First-principles data

Calculations on EuAgSeF (P4/nmm) ([110] axis strained uniaxially by +2%) with r²SCAN+SOC yield a net magnetic moment of 1.74 μB per atom.
Calculations on YTiCu2 (P4/mmm) (on the lattice of YTiRu2) with DFT (PBEsol) yield a net magnetic moment of 0.16 μB per atom.
With r²SCAN+rVV10, we obtain for VRuIrGa (F-43m) a net magnetic moment of 0.25 μB per atom.
Calculations on CaMnF6 (R-3) (+0.5% (0001) biaxial strain) with HISS yield a net magnetic moment of 0.38 μB per atom.